We ran HSE06 on the (001) face of tetragonal SrSnO3 in I4/mcm (SnO2-terminated, with SrO beneath, from the bulk band edges) and found that its EA is 3.13 eV.
When the (100) surface of Ba2YNbO6 in Fm-3m (ending in O over 2 Ba, from the bulk band edges) is calculated with HSE06, the EA is 0.45 eV.
We ran HSE06 on the (010) face of MgIn2F4 in C2/c (terminated by 2 F, with 2 In beneath, from the bulk band edges) and found that its EA is 2.36 eV.
Measurements on SiC (6H, P63mc) find an electron affinity of 3.3 eV. We ran HSE06 on the (11-20) face of 24R-SiC in R3m (SiC-terminated, with SiC beneath, from the bulk band edges) and found that its EA is 3.90 eV.
As measured, SiO2 (amorphous) has an electron affinity of 0.9 eV (300 K, approximate). We ran HSE06 on the (001) face of α-cristobalite SiO2 in P41212 (O-terminated, with Si beneath, from the bulk band edges) and found that its EA is 3.29 eV.
In experiments on HgTe (F-43m), the electron affinity is 5.5 eV. When the (10-10) face of HgTe in P3221 (Te-terminated, with Hg beneath, from the bulk band edges) is calculated with r2SCAN+rVV10, the EA is 4.24 eV.
We ran HSE06 on the (331) face of cubic K2MnF6 (terminated by a half layer of F, with a half layer of KF, a half layer of Mn, a half layer of KF, 2 F, a half layer of F and KF beneath, from the bulk band edges) and found that its EA is 4.37 eV.
When the (10-14) face of Na2Hf(OH)6 in R-3 (H-terminated, with OH, NaOH and O beneath, from the bulk band edges) is calculated with HSE06, the EA is -0.12 eV.